DFT results

Task: estimate the HSE06@PBE result for a sheet of HfSSe (C2/m) (1 layer) (remark: doubtful: the k-points may have missed a band edge, or a crossing of bands).
Answer: electron affinity 4.6 eV

Task: estimate the DFT (PBEsol) result for a (112̄0) slab of HfWN₂ (P6̄m2) (8.8-Å-thick slab).
Answer: E_surf 2.6 J m-2